{"formula": "4H-silicon carbide", "sg": "P63mc", "case": "P–vacancy defect pair (P_Si–V_Si), 4H polytype, charge -3, Cs symmetry, local vibrational mode: the 3rd highest of 3 found about its light atoms, mostly of atoms other than the defect's P, in a phonon gap", "xc": "r²SCAN", "remark": "its lab check passed, but had no case like this; the defect has a further local mode, which wasn't calculated", "mode frequency (harmonic) [cm⁻¹]": 697, "ω_harm (one ¹²C → ¹³C, 1.85 Å from defect P) [cm⁻¹]": 681}
{"formula": "amorphous SiO2 surface with 4.1 OH groups per nm²", "case": "band of the rock of CH2 bonded to two C (mixed with the rock of CH2 bonded to C and N; the higher in wavenumber of 2 such; 2 modes per cell) at the reacting site after the step O-H* + SiMe3(NC4H8) → O-SiMe2(NC4H8)* + CH4, cell area 1.5 nm²", "xc": "r2SCAN+rVV10", "remark": "such values missed their lab check in r2SCAN+rVV10; one small patch, and a learned potential made the glass; the product may have lower forms", "mean harmonic wavenumber weighted by IR intensity [cm⁻¹]": 857}
{"formula": "H-saturated Si(100)-2×1 (two H per dimer, one on each Si)", "case": "band of the antisymmetric C-H stretch of CH3 bonded to N (mixed with the antisymmetric C-H stretch of CH3 bonded to C; the higher in wavenumber of 2 such; 2 modes per cell) at the reacting site after the step Si-H* + Mo(NtBu)2(NMe2)2 → Si-Mo(NtBu)2(NMe2)* + HNMe2, cell area 1.2 nm²", "xc": "rev-vdW-DF2", "remark": "the product may have lower forms", "mean harmonic wavenumber weighted by IR intensity [cm⁻¹]": 3027}
{"formula": "a-Si3N4 surface (4.3 NH2 nm⁻², 4.3 NH nm⁻²)", "case": "band of the antisymmetric Si-N stretch of N bonded to Hf and three Si (the higher in wavenumber of 2 such; 2 modes per cell) at the reacting site after the step N-H* + HfCl4 → N-HfCl3* + HCl, cell area 1.2 nm²", "xc": "rev-vdW-DF2", "remark": "such values missed their lab check in r2SCAN+rVV10; one small patch, and a learned potential made the glass; the product may have lower forms", "mean harmonic wavenumber weighted by IR intensity [cm⁻¹]": 852}
{"formula": "bare Ru(0001)", "case": "band of the rock of CH3 bonded to N (mixed with the antisymmetric deformation of CH3 bonded to N; the highest in wavenumber of 4 such; 5 modes per cell) at the reacting site after the step Ta(NMe2)5 → Ta(NMe2)4* + NMe2*, 1.0 nm² cell", "xc": "rev-vdW-DF2", "remark": "such values missed their lab check in r2SCAN+rVV10; the product may have lower forms", "mean harmonic wavenumber weighted by IR intensity [cm⁻¹]": 1214}
{"formula": "wurtzite GaN", "sg": "P63mc", "case": "P on N's site next to interstitial N, charge +1, C1 symmetry, local vibrational mode: the 6th highest of 6 found about its light atoms, in a phonon gap", "xc": "r²SCAN", "remark": "its lab check passed, but had no case like this", "mode frequency (harmonic) [cm⁻¹]": 361}
{"formula": "monoclinic gallium(III) oxide", "case": "C–Si defect pair (C_O–Si_Ga), charge 0, at a 3-fold site of O and a 4-fold site of Ga, C1 symmetry, local vibrational mode: the highest of 4, shared by the defect's C and Si", "xc": "RPBE at r2SCAN's lattice", "remark": "its lab check passed, but had no case like this", "mode frequency (harmonic) [cm⁻¹]": 995}
{"formula": "ferroelectric orthorhombic hafnia", "case": "C–Mg defect pair (C_O–Mg_Hf), charge +1, at a 3-fold site of O, C1 symmetry, local vibrational mode: the 2nd highest of 2, an asymmetric O-C-O stretch", "xc": "RPBE at r2SCAN's lattice", "remark": "its lab check passed, but had no case like this", "mode frequency (harmonic) [cm⁻¹]": 877}
{"formula": "hydroxylated α-Al2O3(0001), with 15.3 bridging OH per nm²", "case": "band of the bend of OH bonded to three Al (the lower in wavenumber of 2 such; one mode per cell) at the reacting site after the step O-SiMe3* + AlMe3 → O-AlMe2* + SiMe4 (earlier: SiMe3(NMe2) binds at O-H and loses NMe2 as HNMe2), 1.4 nm² cell", "xc": "r2SCAN+rVV10", "remark": "such values missed their lab check in r2SCAN+rVV10; the product may have lower forms; less sure, as it couples to atoms that were held", "harmonic normal-mode frequency [cm⁻¹]": 822}
{"formula": "clean Mo(110) surface", "case": "band of the antisymmetric deformation of CH3 bonded to Mo and Si (mixed with the umbrella of CH3 bonded to Mo and Si; the lower in wavenumber of 2 such; one mode per cell) at the reacting site after the step SiHMe3 → SiMe3* + H*, cell area 1.1 nm²", "xc": "r2SCAN+rVV10", "remark": "such values missed their lab check in r2SCAN+rVV10; the product may have lower forms", "harmonic normal-mode frequency [cm⁻¹]": 1301, "harmonic frequency of the deuterated isotopologue (D replacing H) [cm⁻¹]": 939}
{"formula": "hydrogen-covered (100) face of Si0.5Ge0.5 (2×1 phase, one H bound to each dimer atom)", "case": "band of the rock of CH2 bonded to C and N (mixed with the rock of CH3 bonded to C; 2 modes per cell) at the reacting site after the step Si-H* + Hf(NEtMe)4 → Si-Hf(NEtMe)3* + HNEtMe, cell area 1.2 nm²", "xc": "r2SCAN+rVV10", "remark": "one random arrangement of the alloy; the product may have lower forms", "mean harmonic wavenumber weighted by IR intensity [cm⁻¹]": 803, "harmonic frequency of the deuterated isotopologue (D replacing H) [cm⁻¹]": 594}
{"formula": "amorphous InGaZnO4 surface with 6.9 OH groups per nm²", "case": "band of the skeletal bend at C bonded to three C and N (mixed with the skeletal bend at SiH2 bonded to N and O; the 3rd highest in wavenumber of 3 such; one mode per cell) at the reacting site before the step O-SiH2(NHtBu)* + H2O → O-SiH2(OH)* + tBuNH2 (earlier: SiH2(NHtBu)2 binds at O-H and loses NHtBu as tBuNH2), cell area 1.2 nm²", "xc": "GGA-PBEsol", "remark": "such values missed their lab check in r2SCAN+rVV10; one small patch, and a learned potential made the glass", "harmonic normal-mode frequency [cm⁻¹]": 318}